Computed values

transition-state theory on r2SCAN+rVV10 predicts that the reaction N-H* + Ru(EtCp)2 → N-Ru(EtCp)* + EtCpH (Ru(EtCp)2 = bis(ethylcyclopentadienyl)ruthenium) on aminated m-HfO$_2$(001) (3.8 μ-NH$_2$ and 3.8 μ-OH per nm²) (in-plane cell area 1.06 nm², pressure of the gas 10 Pa) (remark: this method missed its lab check on sticking probabilities; crowded by its periodic images; the slab has a lower form; with estimated vibrations) has a log10 of the net rate per site in s⁻¹ at 150 °C, ignoring competing reactions of -19.0, a log10 of the net rate per site in s⁻¹ at 250 °C, ignoring competing reactions of -15.5, a log10 of the net rate per site in s⁻¹ at 350 °C, ignoring competing reactions of -13.2 and a log10 of the net rate per site in s⁻¹ at 450 °C, ignoring competing reactions of -11.4.

transition-state theory on optB88-vdW//r2SCAN+rVV10 predicts that tricarbonyl(trimethylenemethane)ruthenium adsorbed on a full inhibitor layer of 3-hexyne (bound by hexyne + H* → C6H11*; 3.1 per nm²), less one molecule per cell, on TiN(111) terminated by a full O overlayer where the next N plane would sit, with one H per three O (in-plane cell area 1.62 nm², pressure of the gas 10 Pa) (remark: not checked against measurements; with estimated vibrations) has a log10(equilibrium coverage) of the molecularly adsorbed species at 250 °C, as a fraction of sites and with reactions neglected of -8.2.

r2SCAN+rVV10 predicts that bis(ethylcyclopentadienyl)ruthenium adsorbed on a full inhibitor layer of 1,3-diisopropylimidazol-2-ylidene (bound by IiPr → C9H15N2* + ½ H2; 1.9 per nm²) on bare Ru(0001) slab (supercell area of 1.57 nm²) has a d(H_mol···C_inh), shortest of 2.64 angstrom, a vertical distance of the precursor's Ru above the undisturbed layer's highest heavy atom of 3.1 angstrom and a net QTAIM (Bader) charge of the adsorbed species of -0.01 e.

r2SCAN+rVV10 gives the reaction O-[C6H15Si]* + HfCl4 → O-HfCl3* + [C6H15Si]Cl at a full inhibitor layer of (tert-butyl)(dimethylamino)dimethylsilane (bound by SiMe2(tBu)(NMe2) + H* → SiC6H15* + C2H7N; 2.1 per nm²) on amorphous SiO$_2$ surface bearing 4.1 OH groups per nm² (supercell area of 1.45 nm²) (remark: not checked against measurements; one patch of a glass that a learned potential made; the slab has a lower form) an apparent barrier (transition state vs. separated reactants) of 1.62 eV, a transition-state energy relative to the adsorbed state of 2.39 eV, a reaction energy with the products still adsorbed, referenced to the separated reactants of -0.21 eV and an overall reaction energy, separated reactants to separated products of -0.09 eV.

RPBE//r2SCAN+rVV10 gives the reaction Mo(PhEt)2 → C16H19Mo* + H* (by C-H scission; Mo(PhEt)2 = bis(ethylbenzene)molybdenum) on bare Cu(111) slab (supercell area of 1.48 nm²) (remark: not checked against measurements; a structure isn't fully relaxed) a reaction energy with the products still adsorbed, referenced to the separated reactants of 1.77 eV.

r2SCAN+rVV10 predicts that the reaction Zr(NMe2)4 → C8H23N4Zr* + H* (by C-H scission; Zr(NMe2)4 = tetrakis(dimethylamido)zirconium) at a full inhibitor layer of aniline (bound by aniline → C6H6N* + ½ H2; 2.7 per nm²), less one molecule per cell, on bare W(110) slab (supercell area of 1.48 nm²) has a transition-state Bader charge of the reacting C atom of 0.29 e and a transition-state Bader charge of the reacting H atom of -0.24 e.